Calculated properties

We ran r2SCAN ΔSCF on Mo_W–Va_Se in 2H-Se2W (2H polytype, at the measured lattice, charge 0, atom: W with 5 Se at 2.49 to 2.53 Å and 1 Mo at 3.09 Å, 2.5 Å from the defect) (remark: such values missed their lab check, which had only other elements) and found that its W 4f core-level shift relative to the perfect crystal is -0.01 eV, its initial-state term of ΔEB(W 4f) (defective minus perfect crystal) is 0.05 eV and its final-state contribution to the W 4f core-level shift relative to the perfect crystal is -0.06 eV.